H diffusion along the coherent interface of Rh(111) with Ru(0001), matched at 1:1 surface cells, rotated by 0°, Ru strained by -0.6% and -0.6% | RPBE (remark: the same calculation in r2SCAN missed its lab check; an idealized interface) | barrier to interstitial diffusion of H along [-101] 0.34 eV | barrier to interstitial diffusion of H along [1-21] 0.34 eV